{"compound": "amorphous HfO₂ surface bearing 6.7 OH groups per nm²", "system": "reaction [C2H3O2]* + HfCpCl3 → Cl* + [C2H3O2]Hf(C5H5)Cl2* (HfCpCl3 = trichloro(cyclopentadienyl)hafnium) at a full inhibitor layer of acetic acid (bound by AcOH + OH* → C2H3O2* + H2O; 6.7 per nm²), less one molecule per cell,, surface cell area 1.19 nm²", "method": "ωB97M-V//r2SCAN+rVV10", "remark": "not checked against measurements; an unconfirmed saddle; one patch of a glass that a learned potential made; other bonds change too", "transition-state energy relative to the separated reactants [eV]": -0.12, "surface reaction barrier starting from the adsorbed state [eV]": 1.18}
{"compound": "amorphous SiO₂ surface bearing 4.1 OH groups per nm²", "system": "reaction CoCp(CO)2 → Co(C5H5)(CO)* + CO (CoCp(CO)2 = dicarbonyl(cyclopentadienyl)cobalt) at a full inhibitor layer of acetic acid (bound by AcOH + OH* → C2H3O2* + H2O; 3.4 per nm²), less one molecule per cell,, surface cell area 1.45 nm²", "method": "r2SCAN+rVV10", "remark": "not checked against measurements; one patch of a glass that a learned potential made; the slab has a lower form", "adsorbed-product state energy with respect to the isolated reactants [eV]": 1.41, "overall reaction energy, separated reactants to separated products [eV]": 1.60}
{"compound": "bare (0001) face of ruthenium", "system": "reaction Ir(acac)3 → Ir(acac)2* + acac* (Ir(acac)3 = tris(acetylacetonato)iridium), surface cell area 1.57 nm²", "method": "RPBE//r2SCAN+rVV10", "remark": "not checked against measurements", "ΔE_rxn (separated reactants → adsorbed products, surface annealed) [eV]": 0.83}
{"compound": "Si(100)-(2×1), with one H on each dimer atom, carrying the product of Si-H* + MoO2Cl2 → Si-MoO2Cl* + HCl (with one of its O inserted into a bond of the surface)", "system": "H2 adsorbed, cell footprint 1.18 nm², gas pressure set to 10 Pa", "method": "transition-state theory on optB88-vdW//r2SCAN+rVV10", "remark": "not checked against measurements; a structure isn't fully relaxed; the precursor's own reaction is doubtful", "log10(θ) at adsorption-desorption equilibrium for the intact molecule, 250 °C, reactions ignored": -9.7}
{"compound": "W(110)-(2×1)-O (0.5 ML, threefold hollow sites)", "system": "reaction Hf(NMe2)4 → C8H23HfN4* + H* (by C-H scission, on the surface's metal atoms; Hf(NMe2)4 = tetrakis(dimethylamido)hafnium) at a full inhibitor layer of aniline (bound by aniline → C6H6N* + ½ H2; 3.5 per nm²), less one molecule per cell,, cell footprint 1.70 nm², gas pressure set to 10 Pa", "method": "transition-state theory on rev-vdW-DF2//r2SCAN+rVV10", "remark": "not checked against measurements; a product has no bond to the surface, and might desorb; with estimated vibrations", "log10 of the back-reaction rate constant in s⁻¹ at 250 °C": 11.3}
{"compound": "bare TiN(100) slab", "system": "MoCl5 adsorbed on a full inhibitor layer of iodoethane (bound by EtI → C2H5* + I*; 1.7 per nm²), cell footprint 1.78 nm², gas pressure set to 10 Pa", "method": "transition-state theory on optB88-vdW//r2SCAN+rVV10", "remark": "not checked against measurements; its electronic state is in doubt; the inhibitors move aside, over an unknown barrier; with estimated vibrations", "log10(θ) at adsorption-desorption equilibrium for the intact molecule, 400 °C, reactions ignored": 0.0}
{"compound": "amorphous Al₂O₃ surface bearing 7.2 OH groups per nm²", "system": "reaction [C5H7O2]* + Hf(NMe2)4 → NMe2* + [C5H7O2]Hf(NMe2)3* (Hf(NMe2)4 = tetrakis(dimethylamido)hafnium) at a full inhibitor layer of acetylacetone (enol) (bound by Hacac + OH* → C5H7O2* + H2O; 3.6 per nm²), surface cell area 1.11 nm²", "method": "HSE06-D3(BJ)//r2SCAN+rVV10", "remark": "not checked against measurements; from a constrained structure, not a true saddle; one patch of a glass that a learned potential made; the slab has a lower form; the top may be a constrained point on the way into the layer", "transition-state energy relative to the separated reactants [eV]": 1.70}
{"compound": "bare (110) face of molybdenum", "system": "(tert-butylimido)tris(dimethylamido)tantalum adsorbed on a full inhibitor layer of (dimethylamino)trimethylsilane (bound by SiMe3(NMe2) → SiC5H14N* + ½ H2; 2.0 per nm²), less one molecule per cell,, surface cell area 1.54 nm²", "method": "transition-state theory on rev-vdW-DF2//r2SCAN+rVV10", "remark": "not checked against measurements; with estimated vibrations", "Arrhenius parameter Ea of molecular desorption at 250 °C [eV]": 2.32, "log10 of the rate constant for non-dissociative desorption in s⁻¹ at 150 °C": -4.5, "log10 of the rate constant for non-dissociative desorption in s⁻¹ at 250 °C": 0.8, "log10 of the rate constant for non-dissociative desorption in s⁻¹ at 350 °C": 4.4}
{"compound": "bare (111) face of copper", "system": "TiI4 adsorbed on a full inhibitor layer of butanethiol (bound by BuSH → C4H9S* + ½ H2; 6.1 per nm²), surface cell area 1.48 nm²", "method": "rev-vdW-DF2//r2SCAN+rVV10", "remark": "not checked against measurements", "non-dissociative adsorption energy (negative if bound) [eV]": -0.56}
{"compound": "amorphous TiO₂ surface bearing 4.1 OH groups per nm²", "system": "reaction Ru(cymene)(chd) → Ru(cymene)* + chd (Ru(cymene)(chd) = (1,3-cyclohexadiene)(p-cymene)ruthenium), cell footprint 1.46 nm², gas pressure set to 10 Pa", "method": "transition-state theory on HSE06-D3(BJ)//r2SCAN+rVV10", "remark": "not checked against measurements; one patch of a glass that a learned potential made", "EA (Arrhenius) for volatile product desorption at 250 °C [eV]": 0.92, "log10 of the first-order rate constant for desorption of the gaseous product in s⁻¹ at 250 °C": 7.8}